Computed values

[rev-vdW-DF2] solid Ag4(C10H17N2)4 (C10H17N2 has SMILES CC1(C)CC2CC(C)(C)[N-]C2=N1), molecular crystal, space group Fddd, 2 formula units per primitive cell, an ordered model of a disordered crystal: mean Ag-N bond length = 2.074 Å, mean Ag-Ag bond length = 3.024 Å, shortest intermolecular C-H contact = 2.66 Å, shortest intermolecular H-H contact = 2.13 Å, shortest intermolecular N-H contact = 2.85 Å, shortest intermolecular Ag-C contact = 4.17 Å